Calculated properties

Within WC, a 2D sheet of BiSb₅Te₉ (uniaxial Δa/a_0 = +2% at fixed transverse dimensions, with a the shortest lattice vector) is found to have a hole mass (harmonic mean over directions) of 0.782 m_e.
Within DFT (PBEsol), Ru₅Pt₃ in P6̄m2 is found to have a volume of 14.0 Å³/atom.
SbAlO₃ in P4mm was studied in DFT-LDA, where its electron effective mass equals 0.33 m_e.
Within DFT (PBEsol), rock-salt TiN in Fm-3m is found to have a bulk modulus of 304 GPa. As measured, it has a bulk modulus of 318 GPa (rock-salt).